DFT results

Q: What does PBEsol on HSE06 geometries give for the vacancy–lanthanum complex (V_O–La_Zr) in monoclinic ZrO2 (P21/c) (charge 0, spin 1/2, on the O site with 3 Zr at a mean 2.09 Å, about C1 symmetry, nucleus: Zr with 6 O at 2.03 to 2.28 Å, with the most spin) (remark: hardly checked against measurements for such a metal; the orbital term is left out, and may be large; the isotropic part lacks core polarization)?
A: The ⁹¹Zr dipolar hyperfine term T (A∥ = a_iso + 2T) is -14.8 MHz.